Calculated properties

When the reaction Ti(NH2)CpCl3* → Ti(HCl)Cp(NH)Cl2* on N/Ti-terminated TiN(100) is calculated with harmonic transition-state theory on optB88-vdW//rev-vdW-DF2 (remark: the same calculation in rev-vdW-DF2 missed its lab check on barriers; a bond is so stretched that an adsorbate may be little more than its pieces; no saddle, and the path may rise further), the log10 of the backward rate constant in s⁻¹ (300 °C) is 6.5.

When the reaction Ir(CH2CHCHCH2)Cp(g) + 1/2 CH3CH2OH(g) → Ir(s) + CpH(g) + CH2CHCHCH2(g) + 1/2 CH3CHO(g) is calculated with RPBE//rev-vdW-DF2 (remark: this method missed its lab check, putting depositions too far uphill), the electronic reaction energy is -0.26 eV, the reaction free energy with each gas at 1 bar (200 °C) is -1.27 eV, the reaction free energy with each gas at 1 bar (300 °C) is -1.46 eV and the reaction free energy with each gas at 1 bar (400 °C) is -1.64 eV.

When a N–Sc defect pair (N_O–Sc_Hf) in monoclinic HfO2 (charge -1, spin 1/2, on the O site with 4 Hf at a mean 2.20 Å, about C1 symmetry) is calculated with HSE06 (remark: this charge is never the stable one), the net spin on all the Hf atoms is -0.01 electrons, the net spin on all the N atoms is 0.80 electrons, the net spin on all the O atoms is 0.18 electrons and the net spin on all the Sc atoms is 0.03 electrons.

When the aqueous half-reaction [GeF(OH)3(H2O)] + 2 H⁺ + 2 e⁻ ⇌ [GeF(OH)(H2O)2] + H2O is calculated with r2SCAN-D4/SMD//B3LYP-D4 with no outer waters (remark: the same calculation in ωB97M-V/SMD missed its lab check; the method's mean absolute error on like measurements is 0.26 V), the standard reduction potential vs SHE is -0.34 V.

We ran LAK ΔSCF on r2SCAN geometries on a Zn atom (neighbours O at 1.92, 1.97, 1.97 and 2.04 Å; nearest metal Zn at 2.67 Å; 3.81 Å from the defect) at interstitial H (charge +1; as a hydroxyl; nearest metals Ga at 2.4 Å, In at 2.6 Å, Zn at 2.9 Å, In at 3.1 Å and In at 3.2 Å) in amorphous In-Ga-Zn oxide (In:Ga:Zn = 5:1:6) (remark: not checked against measurements; a learned potential made the glass; without the cell's charged background, about 0.2 eV higher per unit of positive charge) and found that its core-level Zn 2p binding-energy shift (relative to its element's mean in the defect-free film) is 0.06 eV.

We ran PBEsol on Ti diffusion along the Σ3(112)[1-10] symmetric tilt GB in fcc Rh (remark: the same calculation in r2SCAN missed its lab check) and found that its activation energy including any defect formation (along [1-10]) is 2.82 eV, its activation energy including any defect formation (along [11-1]) is 2.84 eV, its activation energy in the easiest direction minus the bulk's is -1.25 eV and its activation energy in the easiest direction minus the bulk's, plus the segregation energy is -1.34 eV.

When a recoiling S atom in MoS2 (2H polytype, bonded to 3 Mo, 150-atom cell at 0 K, at r2SCAN+rVV10's lattice, kicked about 3° off [0001], 47° from pointing at a bonded neighbour, on a line that passes 0.2 Å from the S atom 3.1 Å ahead, one trajectory after a recoil of 32.6 eV) is calculated with r2SCAN molecular dynamics, the number of vacant Mo sites left is 0.00, the number of vacant S sites left is 1, the number of atoms left out of place (interstitial, shifted or on another element's site) is 2, the number of atoms that took a like atom's site is 1 and the final distance of the struck atom from its site is 3.0 Å.

We ran rev-vdW-DF2 on ScCp2Cl adsorbed on Al/Sc-terminated Al3Sc(111) precovered with 15.3 Al per nm² (2.03 nm² cell) (remark: this method missed its lab check on clean surfaces; the surface itself rearranges; the layer rearranges into a higher form than its reference, and a lower one may exist; it binds differently on the clean surface) and found that its change in adsorption energy from the clean surface (positive if weaker) is -0.29 eV.

When a freestanding NW (wire axis ∥ [100], D = 2.05 nm) of PTa (space group I41md) (70 atoms per repeat, as Ta35P35, in a competing spin state with moments of up to 0.44 μB that sum to 0.52 μB) is calculated with r2SCAN (remark: partly reconstructed from the ideal cut; magnetic here, unlike the bulk, perhaps spuriously), the relative energy per 70-atom cell (above its spin state with moments of up to 0.44 μB that sum to 0.74 μB) is 0.003 eV.

When a K dopant on a Ga site (K_Ga) in beta-Ga2O3 (charge -1, spin 1/2, on the Ga site with 6 O at a mean 2.00 Å, about C1 symmetry, nucleus: O with 2 Ga at 1.91 to 2.08 Å and 1 K at 2.35 Å, with the most spin) is calculated with HSE06 (remark: this charge is never the stable one), the principal ¹⁷O hyperfine value (smallest in size) is 62.2 MHz, the principal ¹⁷O hyperfine value (middle in size) is 64.6 MHz, the principal ¹⁷O hyperfine value (largest in size) is -314 MHz and the core-polarization part of the isotropic ¹⁷O hyperfine coupling is 108 MHz.

We ran RPBE//rev-vdW-DF2 on AlH(CH3)2(a) → Al(CH3)2(a) + H(a) on Al-terminated Al3Ti(110) predosed to a coverage of 15.0 F atoms/nm² (1.4 nm² cell) (remark: this method puts whole depositions too far uphill; the surface itself rearranges; an adsorbed state may be short-lived; the layer has a lower arrangement that the search missed; may include a further rebuilding of the surface) and found that its reaction energy (each species adsorbed separately) is -1.59 eV.

When the band of the symmetric N-C stretch of CH3 bonded to N (mixed with the rock of CH3 bonded to N; Si-N stretch of N bonded to two C and Si; one mode per cell) at the reacting site after the step SiMe3(NMe2) → SiMe3* + NMe2* on bare α-quartz SiO2(0001), closed by siloxane bridges (1.4 nm² cell) is calculated with r2SCAN+rVV10 (remark: the product may have lower forms), the mean length of the stretching bonds is 1.456 Å, the Cartesian force constant between the bond's two atoms (along the bond) is 19.9 eV/Å² and the share of the named motion in the band is 51 %.

When OH/H-terminated GaN(10-10) (OH on every top Ga, H on every top N) with 6.1 HF nm⁻² adsorbed (0.99 nm² cell) is calculated with r2SCAN+rVV10 (remark: a rebuilt layer, which a real surface needn't reach; from a provisional projection), the mean ICOHP of the intact back bonds to N before the modification (surface Ga bonded to 2 F of the added atoms) is -5.52 eV and the mean ICOHP of the intact back bonds to N after the modification (surface Ga bonded to 2 F of the added atoms) is -5.19 eV.

We ran RPBE//rev-vdW-DF2 on the reaction Mo(N(CH3)2)4* → Mo(N(CH3)2)3* + N(CH3)2* on Si-terminated tetragonal MoSi2(112) precovered with 4.8 CH3 per nm² (1.65 nm² cell) (remark: the surface itself rearranges; the layer rearranges into a higher form than its reference, and a lower one may exist; DFT didn't follow the whole path; the reactant is unbound in this method, so this means little) and found that its activation barrier from the adsorbed reactant is 5.14 eV.

We ran HSE06 on an O–S defect pair (O_P–S_P) in GaP (charge +1, spin 1/2, about Cs symmetry, nucleus: Ga with 4 P at 2.35 to 2.36 Å, 3.93 Å from the atom with the most spin, mean of 2 alike) (remark: this charge is never the stable one) and found that its net spin on the atom (in its Voronoi cell) is 0.022 electrons, its net s spin on the atom (in its PAW sphere) is 0.005 electrons, its net p spin on the atom (in its PAW sphere) is 0.010 electrons and its net d spin on the atom (in its PAW sphere) is 0.004 electrons.

We ran r2SCAN on a Ga atom (neighbours O at 1.83, 1.84 and 1.95 Å; H at 1.52 Å; nearest metal In at 3.11 Å; 1.52 Å from the defect) at an O vacancy holding two H (charge 0; as two H on metals; the missing O was bonded to 2 In and 2 Ga; nearest metals Ga at 2.2 Å, In at 2.3 Å, In at 2.4 Å, Ga at 2.5 Å and In at 3.4 Å) in amorphous In-Ga-Zn oxide (In:Ga:Zn = 2:3:1) (remark: not checked against measurements; a learned potential made the glass; with the core hole its sign may differ) and found that its initial-state Ga 1s binding-energy shift (relative to its element's mean in the defect-free film) is 0.08 eV and its initial-state Ga 1s binding-energy shift (relative to the same atom without the defect) is -0.18 eV.